DFT results

Calculations on rhombohedral BiAlO3 in R3c with DD-r²SCANH with spin-orbit coupling yield an Eg^dir − Eg (DD-r2SCANH) of 0.02 eV.
With r²SCAN+rVV10, we obtain for cesium yttrium nitride (CsY30N30) in Fmmm a mass per unit volume of 5.25 g/cc, an energy relative to competing phases of 85 meV/atom, an E_coh of 6.43 eV atom⁻¹ and a total density of states (TDOS) at EF of 0.08 per eV per atom.
Calculations on CuHgBeAlTe4 in Pc with r²SCAN yield an atomic volume of 27.8 A^3/atom.
Calculations on NiPd4Pt8Al intermetallic in Amm2 with r²SCAN yield a ΔEf of -0.24 eV atom⁻¹.
Calculations on lanthanum nickel bromide (La4Ni13Br) in R-3m with r²SCAN yield an atomic volume of 17.7 A^3/atom.
With r²SCAN, we obtain for H at an interstitial site (H_{i}) in Ni6IrCu intermetallic in Cmmm a binding energy of a single interstitial H atom of -0.09 eV, a relaxation volume of one H interstitial of 1.8 Å3, a change in the cell's net magnetic moment due to a single hydrogen interstitial of -1.01 Bohr magnetons and a drop in the cell's total magnetization with one H atom added of 1.01 Bohr magnetons.
With BEEF-vdW, on RPBE's structures, we obtain for the (010) surface of Pt2GaGe in P21/c a BEEF-vdW oxygen adsorption energy E_ads of 0.68 eV, an adsorption energy ΔE_ads of CO calculated with the BEEF-vdW functional of -0.59 eV and a BEEF-vdW adsorption energy difference E_ads(O) − E_ads(CO) of 1.27 eV.
With r²SCAN, we obtain for a dilute Cu solute in Ta2CN in P63/mmc a solution enthalpy ΔH_sol of copper of 1.14 eV, a copper solution energy E_sol at saturation of 1.14 eV, a Cu solute misfit volume ΔV of -1.5 Å3 and a change in heat of solution ΔH_sol on going from the elemental reference to saturation of 0.00 eV.
Calculations on iron cobalt silicide (Fe5Co6Si) in Immm with r²SCAN yield a modulus of elasticity in shear of 120 GPa and a Young's modulus of 300 GPa.
Calculations on Ca5Pd2Ge in I4/mcm with r²SCAN yield a modulus of elasticity in shear of 20 GPa and a Young's modulus of 51 GPa.
With r²SCAN, we obtain for a (100) slab of rubidium magnesium tin oxide (Rb2MgSnO4) in I-4 (remark: on (100), next to O and Rb) a ΔE‡_diss from H2(g) (r²SCAN) of 0.12 eV, a r2SCAN activation energy for dissociation of adsorbed H2 of 0.23 eV, a r²SCAN transition state energy for dissociative chemisorption of H2 of 0.12 eV and a r2SCAN energy of H2 fragments coadsorbed on neighboring sites of 0.11 eV.
Calculations on Sr5Pt2CuAgSb4Cl2 in P2/m with r²SCAN+rVV10 yield a ΔEf of -1.33 eV atom⁻¹.
Calculations on a neutral O-site vacancy (V_{O}) in yttrium tungsten oxide (Y2WO6) in P2/c with r²SCAN yield a M_tot(with vacancy) − M_tot(pristine) of 0.00 Bohr magnetons.
With r²SCAN, against HSE06's band edges, we obtain for interstitial Na in Be2SiO4 in I-42d a donor ionization energy ΔED from the conduction band edge of 1.58 eV and a trap depth of the deepest defect level, relative to the nearest band edge of 1.58 eV.
With r²SCAN+rVV10, we obtain for a neutral As-site vacancy (V_{As}) in Si3As in P-3m1 (As-rich conditions) a formation energy of 3.30 eV.
With r²SCAN+rVV10, we obtain for Pt3Te5Se in P31m a mass per unit volume of 9.91 g/cc, an energy relative to competing phases of 11 meV/atom, an E_coh of 4.15 eV atom⁻¹ and a total density of states (TDOS) at EF of 0.38 per eV per atom.